Simulation summary

Compound  Space group  lab value  Theory  α_V/3 at 100 K [ppm/°C]  α_V/3 at 200 K [ppm/°C]  α_V/3 at 300 K [ppm/°C]  α_V/3 at 400 K [ppm/°C]  α_V/3 at 500 K [ppm/°C]  α_V/3 at 700 K [ppm/°C]
La2Zr2O7  Fd-3m  linear thermal expansion coefficient 9.2 10⁻⁶/K  r²SCAN  5.7  8.5  9.7  10.3  10.6  10.9